Simulation summary

Within r2SCAN+rVV10, KSmTe$_2$ in R$\bar{3}$m, no. 166 is found to have an elastic stiffness C11 of 62.5 GPa, an elastic stiffness C12 of 16.3 GPa, an elastic stiffness C13 of 19.6 GPa, an elastic stiffness C33 of 46.6 GPa, an elastic stiffness C44 of 22.6 GPa and an elastic stiffness C14 of 9.5 GPa.

barium trisulfide in P$\bar{4}$2$_1$m, no. 113 was studied in r2SCAN+rVV10, where its elastic stiffness C11 equals 69.4 GPa, its elastic stiffness C12 equals 37.8 GPa, its elastic stiffness C13 equals 24.2 GPa, its elastic stiffness C33 equals 68.7 GPa, its elastic stiffness C44 equals 28.5 GPa and its elastic stiffness C66 equals 40.1 GPa.